Calculated properties

Calculations on the Ru(DMPD)(EtCp)/CH3OH thermal ALD process for Ru on Ru(10-11) (doses: 10 Pa for 2 s then 100 Pa for 10 s, with 5 s purges, dmpd: 2,4-dimethylpentadienyl) with a mean-field microkinetic model on optB88-vdW//rev-vdW-DF2 (worse than guessing on published processes) (remark: this model missed its lab check; the model has no sink for the precursor's carbon, so any that stays limits growth; no growth of Ru, with solid C favoured; that may be false, as this functional puts deposition too far uphill) yield a net Ru GPC at 100 °C of 0.00 atoms/nm², a net Ru GPC at 200 °C of 0.00 atoms/nm² and a net Ru GPC at 300 °C of 0.00 atoms/nm².